First-principles data

LAK with a full core hole on r2SCAN geometries run on amorphous mixed oxide of indium, gallium and zinc in the atomic proportions 10:1:1, O atom (neighbours In at 2.11 Å (which has 6 O), In at 2.12 Å (6 O), In at 2.14 Å (5 O), In at 2.32 Å (6 O); 3.54 Å from the defect) at an O vacancy (charge +2; the missing O was bonded to 3 In; nearest metals In at 1.9 Å, In at 2.2 Å, In at 2.6 Å, In at 3.5 Å and In at 3.7 Å), spectral broadening 1 eV, measured ZnO peak used as the energy calibration standard (remark: not checked against measurements; a learned potential made the glass; the structure isn't a minimum in HSE06; includes a lasting rearrangement of the glass) finished: X-ray absorption cross-section σ at O K-edge peak 1 of 2 = 1.18 Mb, absolute height of the 2nd of 2 peaks in the oxygen K-edge absorption spectrum = 0.89 Mb
DD-PBE0 on HSE06 geometries run on InGaZnO₄ (IGZO) (space group P2/m), Al substitutional on Zn paired with a vacant Zn site, Ga and Zn ordered in rows, charge 0, spin 1/2, about C1 symmetry, nucleus: Ga with 4 O at 1.87 to 1.88 Å, 2.36 Å from the atom with the most spin (remark: this charge is never the stable one) finished: ⁶⁹Ga quadrupole coupling constant = -10.9 MHz, atomic spin population (Voronoi partitioning) = -0.006 electrons
hybrid DFT (HSE06) run on O vacancy in a sandwich of amorphous Al₂O₃ between TaN(001) electrodes, N = 8.0×10¹³ cm⁻², 1.9 Å from the electrode's outermost plane at interface 1, site with 2 Al and 1 Ta bonds (remark: one site in one model; includes a wider rearrangement of the stack; not checked against measurements) finished: E_f(EF,electrode) relative to molecular O₂ = 5.47 eV, energy to move O from this site to the nearer interface (negative if favorable) = 0.42 eV
transition-state theory on r2SCAN+rVV10 run on bare Mo(110) slab, reaction [C4H9S]* + InMe3 → Me* + [C4H9S]InMe2 (InMe3 = trimethylindium) at a full inhibitor layer of butanethiol (bound by BuSH → C4H9S* + ½ H2; 5.9 per nm²), 1.54 nm² supercell, gas pressure 10 Pa (remark: not checked against measurements; from a constrained structure, not a true saddle; the top may be a constrained point on the way into the layer; with estimated vibrations) finished: Arrhenius activation energy at 250 °C, relative to the adsorbed state = 3.00 eV, log10(A / s⁻¹) for the reaction from the adsorbed state at 250 °C = 12.1, log10 of the rate constant from the adsorbed state in s⁻¹ at 250 °C = -16.8, log10 of the reactive sticking probability at 250 °C = -29.8
hybrid DFT (HSE06) run on Si (silicon), Ga at a substitutional site paired with a F interstitial defect, ground-state configuration in each charge state finished: hydrostatic strain-induced shift in formation energy for charge state q = 0 at ΔV/V = -1.5% = 157 meV, hydrostatic strain-induced shift in formation energy for charge state q = 0 at ΔV/V = +1.5% = -155 meV, formation energy shift for q = 0 under -2% in-plane biaxial strain on (001), energetically preferred orientation = 246 meV, formation energy shift for q = 0 under +2% in-plane biaxial strain on (001), energetically preferred orientation = -276 meV, E_form(ε = -1%) − E_form(ε = 0), uniaxial σ ∥ [110], q = 0, lowest-energy orientation = 21 meV, E_form(ε = +1%) − E_form(ε = 0), uniaxial σ ∥ [110], q = 0, lowest-energy orientation = -107 meV
ωB97M-V//ωB97X-D3(BJ) run on vapor-phase Au(OH) splitting into one gold atom and OH (remark: not checked against measurements) finished: 0 K bond dissociation energy = 2.32 eV
r2SCAN on HSE06 geometries run on corundum (aluminum oxide), Y substitutional on Al, charge +1, spin 1/2, about C1 symmetry, nucleus: O with 3 Al at 1.88 to 1.99 Å, with the most spin (remark: in a test radical the isotropic part was over 25% off the all-electron value) finished: a_iso(¹⁷O) = -72.2 MHz, electron–nuclear dipolar coupling constant T for ¹⁷O (A∥ = A_iso + 2T) = -89.1 MHz
r2SCAN+rVV10 run on AlN (wurtzite), Zn content 12.5% and Zr content 12.5% of cation sites, zero stress, one Al₃₆Zn₆Zr₆N₄₈ special quasirandom structure (SQS) finished: calculated density = 4.020 g/cm³, effective polar phonon frequency perpendicular to the c axis = 604 cm^-1, ω_eff,∥ of the polar phonons (∥ c) = 464 cm^-1